| formula | space group | system | theory | ¹⁷O isotropic hyperfine coupling constant [MHz] | ¹⁷O axial hyperfine parameter b with A∥ = a + 2b [MHz] | electric quadrupole interaction constant eQV_zz/h of O-17 [MHz] | electric field gradient asymmetry parameter | Voronoi atomic spin population ρ [electrons] | s contribution to the site's PAW-sphere spin magnetisation [electrons] |
|---|---|---|---|---|---|---|---|---|---|
| monoclinic HfO2 | P21/c | Cu on Hf's site, charge -2, spin 1/2, about C1 symmetry, nucleus: O with 1 Cu at 1.91 Å and 2 Hf at 1.99 to 2.09 Å, 1.91 Å from the atom with the most spin | HSE06 hybrid DFT | -43.2 | -10.3 | -2.42 | 0.52 | 0.057 | 0.005 |